Computed values

We ran DFT-PBEsol on ordered Mo$_{1.5}$W$_{0.5}$OsTe$_4$ (space group No. 1) and found that its formation energy is -0.21 eV/atom.

When HfBC (space group No. 187) is calculated with DFT-r2SCAN, the density is 11.91 g/cm³, the mean distance to the nearest neighbour is 1.972 Å, the mean distance from B to its 3 nearest neighbours is 1.689 Å and the mean distance from C to its 3 nearest neighbours is 1.689 Å.

We ran MS1 on NaH$_3$O$_2$ (space group No. 61) and found that its computed smallest direct gap is 5.099 eV.

When the Ti$_4$Pt$_5$Zn(101) surface (space group No. 123) (thickness t = 11.1 Å) is calculated with DFT-PBEsol, the surface energy is 2.42 J/m2.

When a neutral Al vacancy ($\mathrm{V_{Al}}$) (site 3 of 3) in Al$_6$PAs$_5$ (space group No. 115) (calculated in a cell of 48 atoms) is calculated with DFT-r2SCAN (remark: doubtful: the cell, or its vacuum, may be too small for this result), the mean outward shift of the defect site's first shell of neighbours is 0.295 Å and the largest shift of a host atom is 0.743 Å.

When RhIn$_2$S$_4$ (space group No. 74) is calculated with r2SCAN+SOC, the density of states within about 0.4 eV of the Fermi level is 0.253 states/eV per atom.

We ran PET-OMAD-S+D3(BJ) (machine-learned potential) on Al$_5$GaS$_6$ (space group No. 8) and found that its volume is 20.3 Å³/atom.

When Na substituting for Se in beta-GaSe (space group P63/mmc) (1 in 16) is calculated with r2SCAN+rVV10 (remark: doubtful: it includes the strain energy of another functional's geometry), the substitution energy is 2.19 eV.